Calculated properties

When Ti2Pt2GeSn in R3m is calculated with LDA (remark: doubtful: it includes the strain energy of another functional's geometry), the ΔE$_{f}$ is -0.87 eV/atom.
When Ta$_{4}$CN in C2/m is calculated with PET-OMat-S (machine-learned potential), the ΔE$_{f}$ is -0.76 eV/atom.
We ran r²SCAN+rVV10 on Cu$_{2}$MnSbS$_{4}$ in I-42m (remark: doubtful: it includes the strain energy of another functional's geometry) and found that its ΔE$_{f}$ is -0.49 eV/atom.
When RaPdO$_{3}$ in P6$_{3}$mc is calculated with PBEsol, the ΔE$_{f}$ is -1.50 eV/atom.